Calculated properties

La2RhB10 (space group Pbam) by r2SCAN → absorption cross section per unit volume of a small sphere in water from 400 to 700 nm 14 μm²/μm³, absorption cross section per unit volume of a small sphere in water from 700 to 1350 nm 6.2 μm²/μm³
L21 LaAu2In by r2SCAN → Im ε_inter at ħω = 3 eV 8.2, Im ε_inter at ħω = 5 eV 6.3